First-principles data

Task: estimate the harmonic transition-state theory on optB88-vdW//rev-vdW-DF2 result for SiH2Cl2(ads) → SiHCl2(ads) + H(ads) on Si-terminated TaSi2(10-12), CH3O-precovered at 7.9 nm⁻² (A = 1.53 nm²) (remark: the same calculation in rev-vdW-DF2 missed its lab check on clean surfaces' barriers; the layer has a lower arrangement that the search missed; the surface itself rearranges; counts from the reactant's rearranged layer; the top may be too high, as its layer is in a higher form than the reactant's; the search may have missed a lower arrangement of the layer; may include a further rebuilding of the surface; the barrier may be too low, as DFT didn't follow the whole path).
Answer: log10 of the reaction probability per collision from the gas (300 °C, if the layer doesn't block it) -7.0

Q: What does RPBE on r2SCAN geometries give for the recoil ejection of SiCl from the surface of Si0.5Ge0.5(100) (2×1), H-capped on every dimer atom, with 1.6 nm⁻² of the H exchanged for Cl (center-of-mass impulse on SiCl along the outward normal, with its Si atom 1.94 Å below the highest atom and 3 Si-Ge bonds to the substrate, cell area 1.22 nm², T = 0 K) (remark: not checked against measurements)?
A: The frozen-atom removal energy (to take neutral SiCl far away with every atom frozen) is 4.95 eV.